alpha-quartz SiO2 in P3221, N on O's site next to interstitial H, charge +1, spin 1/2, about C1 symmetry, nucleus: H with 1 N at 1.03 Å, part of the defect, 1.03 Å from the atom with the most spin
functional: HSE
A_iso(¹H): -58.6 MHz
T(¹H) (A∥ = A_iso + 2T): 28.2 MHz
spin density integrated over the atom's Voronoi cell: 0.050 electrons
atomic s spin population ρs (PAW sphere): -0.014 electrons
site-projected net spin of p character (PAW sphere): 0.007 electrons

wurtzite gallium mononitride in P63mc, H–vacancy complex (H_i–V_Ga), charge -1, spin 1/2, about C1 symmetry, nucleus: H with 1 N at 1.03 Å, part of the defect, 2.76 Å from the atom with the most spin
functional: r2SCAN on HSE06 geometries
A_iso(¹H): 0.52 MHz
T(¹H) (A∥ = A_iso + 2T): 3.24 MHz
spin density integrated over the atom's Voronoi cell: 0.003 electrons

4H-carborundum, H–H complex (H_i–H_i), 4H polytype, charge -1, spin 1/2, about C1 symmetry, nucleus: H with 4 Si at 1.79 to 1.83 Å, part of the defect, 3.81 Å from the atom with the most spin
functional: PBEsol on HSE06 geometries
remark: this charge is never the stable one
A_iso(¹H): 41.4 MHz
T(¹H) (A∥ = A_iso + 2T): 0.99 MHz
spin density integrated over the atom's Voronoi cell: 0.020 electrons

monoclinic HfO2 in P21/c, Sn on Hf's site next to interstitial H, charge 0, spin 1/2, about C1 symmetry, nucleus: H with 1 O at 0.97 Å and 1 Hf at 2.38 Å, part of the defect, 2.67 Å from the atom with the most spin
functional: r2SCAN on HSE06 geometries
remark: this charge is never the stable one
A_iso(¹H): -3.15 MHz
T(¹H) (A∥ = A_iso + 2T): 3.57 MHz
spin density integrated over the atom's Voronoi cell: 0.004 electrons

sapphire (aluminum(III) oxide), H–vacancy complex (H_i–V_Al), charge -1, spin 1/2, about C1 symmetry, nucleus: H with 1 O at 0.98 Å, part of the defect, 2.49 Å from the atom with the most spin
functional: HSE
A_iso(¹H): -0.18 MHz
T(¹H) (A∥ = A_iso + 2T): 4.93 MHz
spin density integrated over the atom's Voronoi cell: 0.004 electrons

zinc-blende Si0.5Ge0.5, H–B complex (H_i–B_Ge), an ordered alloy, charge -1, spin 1/2, about C3v symmetry, nucleus: H with 1 B at 1.32 Å and 1 Si at 1.75 Å, part of the defect, 1.75 Å from the atom with the most spin
functional: r2SCAN on HSE06 geometries
remark: this charge is never the stable one; probably depends on the cell's size
A_iso(¹H): -34.8 MHz
T(¹H) (A∥ = A_iso + 2T): 13.8 MHz
spin density integrated over the atom's Voronoi cell: 0.064 electrons

β-gallium sesquioxide in C2/m, H–Mg complex (H_i–Mg_Ga), charge +1, spin 1/2, on the Ga site with 6 O at a mean 2.00 Å, about C1 symmetry, nucleus: H with 1 O at 0.98 Å, part of the defect, 3.62 Å from the atom with the most spin
functional: r2SCAN on HSE06 geometries
A_iso(¹H): -0.01 MHz
T(¹H) (A∥ = A_iso + 2T): 1.20 MHz
spin density integrated over the atom's Voronoi cell: 0.000 electrons

A-lanthanum sesquioxide, O–H complex (O_i–H_i), charge 0, spin 1/2, about Cs symmetry, nucleus: H with 1 O at 1.00 Å and 3 La at 2.70 to 2.81 Å, part of the defect, 3.08 Å from the atom with the most spin
functional: DD-PBE0 on HSE06 geometries
remark: this charge is never the stable one
A_iso(¹H): -8.81 MHz
T(¹H) (A∥ = A_iso + 2T): 14.0 MHz
spin density integrated over the atom's Voronoi cell: 0.013 electrons

β-trisilicon tetranitride in P63/m, H–Si complex (H_i–Si_N), charge -1, spin 1/2, on the N site with 3 Si at a mean 1.74 Å, about C1 symmetry, nucleus: H with 1 Si at 1.57 Å, part of the defect, 1.57 Å from the atom with the most spin
functional: r2SCAN on HSE06 geometries
remark: this charge is never the stable one
A_iso(¹H): 369 MHz
T(¹H) (A∥ = A_iso + 2T): 1.36 MHz
spin density integrated over the atom's Voronoi cell: 0.208 electrons

sinoite (disilicon dinitride oxide), interstitial H atom, charge 0, spin 1/2, about Cs symmetry, nucleus: H with 2 O at 2.34 to 2.44 Å and 2 N at 2.55 Å, part of the defect and with the most spin
functional: PBEsol on HSE06 geometries
remark: this charge is never the stable one
A_iso(¹H): 1320 MHz
T(¹H) (A∥ = A_iso + 2T): -1.03 MHz
spin density integrated over the atom's Voronoi cell: 0.823 electrons

diamond (carbon), H–vacancy complex (H_i–V_C), charge 0, spin 3/2, about C3v symmetry, nucleus: H with 1 C at 1.12 Å, part of the defect, 1.95 Å from the atom with the most spin
functional: PBEsol on HSE06 geometries
remark: a state with opposed spins is lower; not HSE06's ground state
A_iso(¹H): 14.3 MHz
T(¹H) (A∥ = A_iso + 2T): 6.28 MHz
spin density integrated over the atom's Voronoi cell: 0.189 electrons

h-BN in P63/mmc, vacancy of N next to interstitial H, at the measured lattice, charge +1, spin 1/2, about Cs symmetry, nucleus: H with 1 B at 1.22 Å, part of the defect, 2.07 Å from the atom with the most spin
functional: HSE
remark: this charge is never the stable one
A_iso(¹H): 163 MHz
T(¹H) (A∥ = A_iso + 2T): 13.5 MHz
spin density integrated over the atom's Voronoi cell: 0.128 electrons
atomic s spin population ρs (PAW sphere): 0.042 electrons
site-projected net spin of p character (PAW sphere): 0.007 electrons

anatase titanium(IV) oxide, H–N complex (H_i–N_O), charge +1, spin 1/2, about Cs symmetry, nucleus: H with 1 N at 1.03 Å, part of the defect, 1.03 Å from the atom with the most spin
functional: PBEsol on HSE06 geometries
remark: this charge is never the stable one
A_iso(¹H): -39.2 MHz
T(¹H) (A∥ = A_iso + 2T): 23.4 MHz
spin density integrated over the atom's Voronoi cell: 0.047 electrons

zircon-type hafnium(IV) silicate, H–vacancy complex (H_i–V_O), charge 0, spin 1/2, about Cs symmetry, nucleus: H with 1 Si at 1.47 Å and 1 Hf at 2.33 Å, part of the defect, 2.8 Å from the atom with the most spin
functional: r2SCAN on HSE06 geometries
remark: this charge is never the stable one
A_iso(¹H): -21.5 MHz
T(¹H) (A∥ = A_iso + 2T): 17.3 MHz
spin density integrated over the atom's Voronoi cell: 0.203 electrons

monoclinic ZrO2 in P21/c, N on O's site next to interstitial H, charge +1, spin 1/2, on the O site with 3 Zr at a mean 2.09 Å, about C1 symmetry, nucleus: H with 1 N at 1.03 Å and 2 Zr at 2.38 to 2.45 Å, part of the defect, 1.03 Å from the atom with the most spin
functional: DD-PBE0 on HSE06 geometries
remark: this charge is never the stable one
A_iso(¹H): -42.4 MHz
T(¹H) (A∥ = A_iso + 2T): 25.8 MHz
spin density integrated over the atom's Voronoi cell: 0.044 electrons

diamond cubic Si in Fd-3m, interstitial C next to interstitial H, charge 0, spin 1/2, about C1 symmetry, nucleus: H with 1 C at 1.10 Å, part of the defect, 2.33 Å from the atom with the most spin
functional: DD-PBE0 on HSE06 geometries
A_iso(¹H): -0.93 MHz
T(¹H) (A∥ = A_iso + 2T): 1.19 MHz
spin density integrated over the atom's Voronoi cell: 0.003 electrons

MgO in Fm-3m, interstitial H, charge 0, spin 1/2, about Td symmetry, nucleus: H with 4 Mg at 1.86 to 1.87 Å and 4 O at 1.92 to 1.93 Å, part of the defect and with the most spin
functional: r2SCAN on HSE06 geometries
remark: this charge is never the stable one
A_iso(¹H): 1215 MHz
T(¹H) (A∥ = A_iso + 2T): 0.00 MHz
spin density integrated over the atom's Voronoi cell: 0.494 electrons

wurtzite zinc monoxide, H–vacancy complex (H_i–V_Zn), charge 0, spin 1/2, about C1 symmetry, nucleus: H with 1 O at 0.98 Å, part of the defect, 2.83 Å from the atom with the most spin
functional: r2SCAN on HSE06 geometries
A_iso(¹H): -0.07 MHz
T(¹H) (A∥ = A_iso + 2T): 1.68 MHz
spin density integrated over the atom's Voronoi cell: -0.002 electrons

indium gallium zinc oxide in P2/m, H–vacancy complex (H_i–V_In), Ga and Zn ordered in rows, charge -1, spin 1/2, on the In site with 6 O at a mean 2.19 Å, about Cs symmetry, nucleus: H with 1 O at 0.97 Å, part of the defect, 3.57 Å from the atom with the most spin
functional: DD-PBE0 on HSE06 geometries
A_iso(¹H): 0.01 MHz
T(¹H) (A∥ = A_iso + 2T): 1.74 MHz
spin density integrated over the atom's Voronoi cell: 0.000 electrons

cubic Y2O3 in Ia-3, interstitial H, charge 0, spin 1/2, about C3 symmetry, nucleus: H with 6 O at 2.43 to 2.51 Å and 4 Y at 2.44 to 2.48 Å, part of the defect and with the most spin
functional: DD-PBE0 on HSE06 geometries
remark: this charge is never the stable one
A_iso(¹H): 1150 MHz
T(¹H) (A∥ = A_iso + 2T): 0.85 MHz
spin density integrated over the atom's Voronoi cell: 0.632 electrons

HfZrO4 in Pc, F on O's site next to interstitial H, polar orthorhombic phase, Hf and Zr in alternate (001) planes, charge +1, spin 1/2, on the O site with 1 Hf and 2 Zr at a mean 2.11 Å, about C1 symmetry, nucleus: H with 1 O at 0.97 Å, 1 Zr at 2.44 Å and 1 Hf at 2.47 Å, part of the defect, 4.82 Å from the atom with the most spin
functional: r2SCAN on HSE06 geometries
remark: this charge is never the stable one
A_iso(¹H): 0.09 MHz
T(¹H) (A∥ = A_iso + 2T): 0.51 MHz
spin density integrated over the atom's Voronoi cell: 0.000 electrons

2H-aluminium nitride, H–vacancy complex (H_i–V_N), charge +1, spin 1/2, about C1 symmetry, nucleus: H with 2 Al at 1.76 to 1.79 Å, part of the defect, 2.47 Å from the atom with the most spin
functional: DD-PBE0 on HSE06 geometries
remark: this charge is never the stable one
A_iso(¹H): 132 MHz
T(¹H) (A∥ = A_iso + 2T): 9.07 MHz
spin density integrated over the atom's Voronoi cell: 0.196 electrons